compound  case  functional  remark  transition-state energy (relative to the separated reactants) [eV]  activation barrier (from the adsorbed state) [eV]
amorphous SiO2 surface with an OH density of 4.1 nm⁻²  reaction O-[C6H15Si]* + HfCp(NMe2)3 → O-Hf(C5H5)(NMe2)2* + [C6H15Si]NMe2 (HfCp(NMe2)3 = (cyclopentadienyl)tris(dimethylamido)hafnium) at a full inhibitor layer of butyl(dimethylamino)dimethylsilane (bound by SiMe2(nBu)(NMe2) + H* → SiC6H15* + C2H7N; 2.1 per nm²), less one molecule per cell,, 1.45 nm² of surface per supercell  optB88-vdW//r2SCAN+rVV10  not checked against measurements; from a constrained structure, not a true saddle; one patch of a glass that a learned potential made; the slab has a lower form  0.57  1.91